We ran SevenNet-0 (machine-learned potential) on AlNbO4 (Pnc2) (under uniaxial strain of +2.4% in the [100] direction, other dimensions fixed) and found that its strain energy E_s is 6.234 meV/atom and its σ_uniaxial (tensile > 0) is 7.866 GPa.

We ran r²SCAN on Mg2ZnC3N6 (C2/m) and found that its ε(0) is 11.

We ran MS0 on Sn2Ge3C (P3m1) (under biaxial strain of +2.4% in the (10-10) plane) and found that its electronic DOS in a window of about ±0.2 eV centered on the Fermi energy is 0.102 states/eV per atom.

When La2Ru2GeSi (P4mm) is calculated with HSE, the electronic DOS in a window of about ±0.2 eV centered on the Fermi energy is 0.648 states/eV per atom, the arithmetic mean of the Voigt and Reuss shear moduli is 44.14 GPa, the isotropic Young's modulus in the Voigt–Reuss–Hill (VRH) scheme is 109.5 GPa, the stiffness matrix element C11 is 191.6 GPa, the stiffness matrix element C12 is 71.08 GPa and the stiffness matrix element C13 is 34.72 GPa.